Calculations on BeCdSe2 [Pmc2_1, orthorhombic] with DFT-LDA (remark: doubtful: it includes the strain energy of another functional's geometry) yield a formation energy of -0.62 eV/atom.

Calculations on AlInTi2 [P4/mmm, tetragonal] with DFT (PBEsol) yield a formation energy of -0.32 eV/atom.

With DFT (r2SCAN), we obtain for BaAs2 [P21/m] a formation energy of -0.95 eV/atom.

Calculations on C3Hf2Ta [P-3m1, trigonal] with DFT (r2SCAN) yield a formation energy of -1.07 eV/atom.